First-principles data

zincite (OZn), Li_i-Ag_Zn associate, charge +1, spin 1/2, about Cs symmetry, nucleus: Zn with 4 O at 1.94 to 2.03 Å, 2.79 Å from the atom with the most spin / DD-PBE0 on HSE06 geometries / C_Q(⁶⁷Zn) 11.5 MHz / atomic spin population (Voronoi partitioning) 0.009 electrons